Computed values

rev-vdW-DF2 gives Ru(tmm)(CO)3 adsorbed on Ru(10-15) precovered with 11.8 H per nm² (1.69 nm² cell, tmm: trimethylenemethane) (remark: a ligand is bound by another atom than usual) a shortest bond from adsorbate Ru to surface Ru of 2.69 Å, a shortest adsorbate-to-substrate C–Ru bond distance of 2.07 Å, a shortest adsorbate-to-substrate O–Ru bond distance of 2.23 Å, a d_max(Ru-C) within the adsorbate of 2.19 Å, a d(C–C) in the adsorbate of 1.45 Å and a d_max(C-O) within the adsorbate of 1.25 Å.